DFT results

[DFT-r2SCAN] IrMo2Rh in Pmm2, 193Ir Mössbauer spectrum: electric quadrupole splitting at the iridium nucleus = -0.59 mm/s, electric field gradient V_zz at Ir = -3.56 ×10²¹ V/m², asymmetry parameter of the electric field gradient at Ir = 0.66
[DFT-r2SCAN] As3AuCu4Sr2 in P-4m2, 197Au Mössbauer spectrum: electric quadrupole splitting at the gold nucleus = 2.45 mm/s, electric field gradient V_zz at Au = 23.1 ×10²¹ V/m², asymmetry parameter of the electric field gradient at Au = 0.00
[DFT-r2SCAN] Au2MnPd6 in P-1, 197Au Mössbauer spectrum: electric quadrupole splitting at the gold nucleus = 0.53 mm/s, electric field gradient V_zz at Au = 4.92 ×10²¹ V/m², asymmetry parameter of the electric field gradient at Au = 0.38
[DFT-r2SCAN] AuPd6Zn5 in Immm, 197Au Mössbauer spectrum: electric quadrupole splitting at the gold nucleus = -0.78 mm/s, electric field gradient V_zz at Au = -7.30 ×10²¹ V/m², asymmetry parameter of the electric field gradient at Au = 0.06
[DFT-r2SCAN] Ir2Y2Zn in C2/c, 193Ir Mössbauer spectrum: electric quadrupole splitting at the iridium nucleus = -5.43 mm/s, electric field gradient V_zz at Ir = -33.7 ×10²¹ V/m², asymmetry parameter of the electric field gradient at Ir = 0.53
[DFT-r2SCAN] SrAuScSe3 in P21/m, 197Au Mössbauer spectrum: electric quadrupole splitting at the gold nucleus = 1.83 mm/s, electric field gradient V_zz at Au = 17.3 ×10²¹ V/m², asymmetry parameter of the electric field gradient at Au = 0.08
[DFT-r2SCAN] AuInY in P63/mmc, 197Au Mössbauer spectrum: electric quadrupole splitting at the gold nucleus = -0.71 mm/s, electric field gradient V_zz at Au = -6.72 ×10²¹ V/m², asymmetry parameter of the electric field gradient at Au = 0.00
[DFT-r2SCAN] BaAu2Ga in Pmmn, 197Au Mössbauer spectrum: electric quadrupole splitting at the gold nucleus = 2.47 mm/s, electric field gradient V_zz at Au = 23.2 ×10²¹ V/m², asymmetry parameter of the electric field gradient at Au = 0.21
[DFT-r2SCAN] Ga3IrRh2Ti3 in P-62m, 193Ir Mössbauer spectrum: electric quadrupole splitting at the iridium nucleus = 5.19 mm/s, electric field gradient V_zz at Ir = 33.7 ×10²¹ V/m², asymmetry parameter of the electric field gradient at Ir = 0.00
[r2SCAN+rVV10] Au2F6Pt in P21/c, 197Au Mössbauer spectrum: electric quadrupole splitting at the gold nucleus = 0.86 mm/s, electric field gradient V_zz at Au = 7.68 ×10²¹ V/m², asymmetry parameter of the electric field gradient at Au = 0.61
[DFT-r2SCAN] AgAuN2Sr4 in Amm2, 197Au Mössbauer spectrum: electric quadrupole splitting at the gold nucleus = -1.65 mm/s, electric field gradient V_zz at Au = -15.5 ×10²¹ V/m², asymmetry parameter of the electric field gradient at Au = 0.15
[DFT-r2SCAN] Ni5Pt4Au in P4/mmm, 197Au Mössbauer spectrum: electric quadrupole splitting at the gold nucleus = 0.72 mm/s, electric field gradient V_zz at Au = 6.83 ×10²¹ V/m², asymmetry parameter of the electric field gradient at Au = 0.00
[DFT-r2SCAN] CuGa2Ir4Sc in P4/mmm, 193Ir Mössbauer spectrum: electric quadrupole splitting at the iridium nucleus = -0.72 mm/s, electric field gradient V_zz at Ir = -4.47 ×10²¹ V/m², asymmetry parameter of the electric field gradient at Ir = 0.55
[r2SCAN+rVV10] AsAuK2 in Cmcm, 197Au Mössbauer spectrum: electric quadrupole splitting at the gold nucleus = -5.36 mm/s, electric field gradient V_zz at Au = -50.3 ×10²¹ V/m², asymmetry parameter of the electric field gradient at Au = 0.18
[DFT-r2SCAN] Sr2SnIrO6 in P21/c, 193Ir Mössbauer spectrum: electric quadrupole splitting at the iridium nucleus = -4.45 mm/s, electric field gradient V_zz at Ir = -28.3 ×10²¹ V/m², asymmetry parameter of the electric field gradient at Ir = 0.33
[DFT-r2SCAN] AuCoTa2 in P4mm, 197Au Mössbauer spectrum: electric quadrupole splitting at the gold nucleus = -0.57 mm/s, electric field gradient V_zz at Au = -5.42 ×10²¹ V/m², asymmetry parameter of the electric field gradient at Au = 0.00